Calculated properties

## gaseous MnS, name: manganese monosulfide
binary-encounter-Bethe (BEB) theory on G0W0 levels//ωB97X-D3(BJ) results
remark: not checked against measurements
total electron-impact ionization cross section at 10 eV: 0.860 Å²
total electron-impact ionization cross section at 12 eV: 2.04 Å²
total electron-impact ionization cross section at 15 eV: 3.65 Å²
total electron-impact ionization cross section at 20 eV: 5.63 Å²
total electron-impact ionization cross section at 30 eV: 7.93 Å²
total electron-impact ionization cross section at 50 eV: 9.25 Å²

## gaseous NiH(dmamp), name: (1-dimethylamino-2-methyl-2-propoxo)hydridonickel
binary-encounter-Bethe (BEB) theory on G0W0 levels//ωB97X-D3(BJ) results
remark: not checked against measurements
total electron-impact ionization cross section at 10 eV: 0.227 Å²
total electron-impact ionization cross section at 12 eV: 0.981 Å²
total electron-impact ionization cross section at 15 eV: 2.94 Å²
total electron-impact ionization cross section at 20 eV: 7.65 Å²
total electron-impact ionization cross section at 30 eV: 15.0 Å²
total electron-impact ionization cross section at 50 eV: 21.9 Å²

## gaseous Nb(SiMe3)F4, name: tetrafluoro(trimethylsilyl)niobium
binary-encounter-Bethe (BEB) theory on Hartree-Fock orbitals with an ωB97M-V threshold results
remark: not checked against measurements
total electron-impact ionization cross section at 10 eV: 0.104 Å²
total electron-impact ionization cross section at 12 eV: 0.408 Å²
total electron-impact ionization cross section at 15 eV: 1.25 Å²
total electron-impact ionization cross section at 20 eV: 4.33 Å²
total electron-impact ionization cross section at 30 eV: 10.3 Å²
total electron-impact ionization cross section at 50 eV: 15.9 Å²

## gaseous NiHI, name: hydridoiodonickel
binary-encounter-Bethe (BEB) theory on G0W0 levels//ωB97X-D3(BJ) results
remark: not checked against measurements
total electron-impact ionization cross section at 10 eV: 0.0931 Å²
total electron-impact ionization cross section at 12 eV: 1.02 Å²
total electron-impact ionization cross section at 15 eV: 2.61 Å²
total electron-impact ionization cross section at 20 eV: 4.74 Å²
total electron-impact ionization cross section at 30 eV: 7.31 Å²
total electron-impact ionization cross section at 50 eV: 8.99 Å²

## gaseous PMe2(OSiMe3), name: dimethyl(trimethylsiloxy)phosphine
binary-encounter-Bethe (BEB) theory on G0W0 levels//ωB97X-D3(BJ) results
remark: not checked against measurements
total electron-impact ionization cross section at 10 eV: 0.311 Å²
total electron-impact ionization cross section at 12 eV: 1.09 Å²
total electron-impact ionization cross section at 15 eV: 3.35 Å²
total electron-impact ionization cross section at 20 eV: 9.22 Å²
total electron-impact ionization cross section at 30 eV: 17.4 Å²
total electron-impact ionization cross section at 50 eV: 23.7 Å²

## gaseous WOI, name: iodooxotungsten
binary-encounter-Bethe (BEB) theory on G0W0 levels//ωB97X-D3(BJ) results
remark: not checked against measurements
total electron-impact ionization cross section at 10 eV: 0.218 Å²
total electron-impact ionization cross section at 12 eV: 1.24 Å²
total electron-impact ionization cross section at 15 eV: 3.34 Å²
total electron-impact ionization cross section at 20 eV: 6.30 Å²
total electron-impact ionization cross section at 30 eV: 9.77 Å²
total electron-impact ionization cross section at 50 eV: 12.0 Å²

## gaseous IrF(CO)2, name: dicarbonylfluoroiridium
binary-encounter-Bethe (BEB) theory on G0W0 levels//ωB97X-D3(BJ) results
remark: not checked against measurements
total electron-impact ionization cross section at 10 eV: 0.0415 Å²
total electron-impact ionization cross section at 12 eV: 0.523 Å²
total electron-impact ionization cross section at 15 eV: 1.54 Å²
total electron-impact ionization cross section at 20 eV: 3.78 Å²
total electron-impact ionization cross section at 30 eV: 7.69 Å²
total electron-impact ionization cross section at 50 eV: 11.3 Å²

## gaseous HfCp2F2, name: bis(cyclopentadienyl)difluorohafnium
binary-encounter-Bethe (BEB) theory on G0W0 levels//ωB97X-D3(BJ) results
remark: not checked against measurements
total electron-impact ionization cross section at 10 eV: 0.420 Å²
total electron-impact ionization cross section at 12 eV: 1.64 Å²
total electron-impact ionization cross section at 15 eV: 4.20 Å²
total electron-impact ionization cross section at 20 eV: 10.2 Å²
total electron-impact ionization cross section at 30 eV: 19.4 Å²
total electron-impact ionization cross section at 50 eV: 27.2 Å²

## gaseous SeMeBr, name: bromo(methyl)selenium
binary-encounter-Bethe (BEB) theory on G0W0 levels//ωB97X-D3(BJ) results
remark: not checked against measurements
total electron-impact ionization cross section at 10 eV: 0.316 Å²
total electron-impact ionization cross section at 12 eV: 1.07 Å²
total electron-impact ionization cross section at 15 eV: 2.90 Å²
total electron-impact ionization cross section at 20 eV: 5.84 Å²
total electron-impact ionization cross section at 30 eV: 9.52 Å²
total electron-impact ionization cross section at 50 eV: 11.9 Å²

## gaseous SnH2(NMe2)2, name: bis(dimethylamido)dihydridotin
binary-encounter-Bethe (BEB) theory on G0W0 levels//ωB97X-D3(BJ) results
remark: not checked against measurements
total electron-impact ionization cross section at 10 eV: 0.613 Å²
total electron-impact ionization cross section at 12 eV: 1.44 Å²
total electron-impact ionization cross section at 15 eV: 3.71 Å²
total electron-impact ionization cross section at 20 eV: 8.81 Å²
total electron-impact ionization cross section at 30 eV: 16.0 Å²
total electron-impact ionization cross section at 50 eV: 21.5 Å²

## gaseous RhOBr, name: bromooxorhodium
binary-encounter-Bethe (BEB) theory on G0W0 levels//ωB97X-D3(BJ) results
remark: not checked against measurements
total electron-impact ionization cross section at 10 eV: 0.0156 Å²
total electron-impact ionization cross section at 12 eV: 0.660 Å²
total electron-impact ionization cross section at 15 eV: 2.23 Å²
total electron-impact ionization cross section at 20 eV: 4.78 Å²
total electron-impact ionization cross section at 30 eV: 8.05 Å²
total electron-impact ionization cross section at 50 eV: 10.7 Å²

## gaseous MnCp(OH), name: (cyclopentadienyl)(hydroxo)manganese
binary-encounter-Bethe (BEB) theory on G0W0 levels//ωB97X-D3(BJ) results
remark: not checked against measurements
total electron-impact ionization cross section at 10 eV: 0.382 Å²
total electron-impact ionization cross section at 12 eV: 1.20 Å²
total electron-impact ionization cross section at 15 eV: 3.01 Å²
total electron-impact ionization cross section at 20 eV: 6.56 Å²
total electron-impact ionization cross section at 30 eV: 11.8 Å²
total electron-impact ionization cross section at 50 eV: 16.4 Å²

## gaseous Zr(NMe2)3(O2CH), name: tris(dimethylamido)(formato)zirconium
binary-encounter-Bethe (BEB) theory on G0W0 levels//ωB97X-D3(BJ) results
remark: not checked against measurements
total electron-impact ionization cross section at 10 eV: 0.933 Å²
total electron-impact ionization cross section at 12 eV: 2.36 Å²
total electron-impact ionization cross section at 15 eV: 5.72 Å²
total electron-impact ionization cross section at 20 eV: 13.5 Å²
total electron-impact ionization cross section at 30 eV: 24.8 Å²
total electron-impact ionization cross section at 50 eV: 34.2 Å²

## gaseous CrI, name: chromium monoiodide
binary-encounter-Bethe (BEB) theory on G0W0 levels//ωB97X-D3(BJ) results
remark: not checked against measurements
total electron-impact ionization cross section at 10 eV: 0.763 Å²
total electron-impact ionization cross section at 12 eV: 2.27 Å²
total electron-impact ionization cross section at 15 eV: 4.20 Å²
total electron-impact ionization cross section at 20 eV: 6.46 Å²
total electron-impact ionization cross section at 30 eV: 9.03 Å²
total electron-impact ionization cross section at 50 eV: 10.5 Å²

## gaseous Al(SH)2, name: bis(sulfanyl)aluminium
binary-encounter-Bethe (BEB) theory on G0W0 levels//ωB97X-D3(BJ) results
remark: not checked against measurements
total electron-impact ionization cross section at 10 eV: 0.295 Å²
total electron-impact ionization cross section at 12 eV: 1.31 Å²
total electron-impact ionization cross section at 15 eV: 3.35 Å²
total electron-impact ionization cross section at 20 eV: 6.50 Å²
total electron-impact ionization cross section at 30 eV: 10.1 Å²
total electron-impact ionization cross section at 50 eV: 12.1 Å²

## gaseous Mn(OH)(acac), name: (acetylacetonato)(hydroxo)manganese
binary-encounter-Bethe (BEB) theory on Hartree-Fock orbitals with an ωB97M-V threshold results
remark: not checked against measurements
total electron-impact ionization cross section at 10 eV: 0.145 Å²
total electron-impact ionization cross section at 12 eV: 0.583 Å²
total electron-impact ionization cross section at 15 eV: 1.73 Å²
total electron-impact ionization cross section at 20 eV: 4.94 Å²
total electron-impact ionization cross section at 30 eV: 10.5 Å²
total electron-impact ionization cross section at 50 eV: 15.8 Å²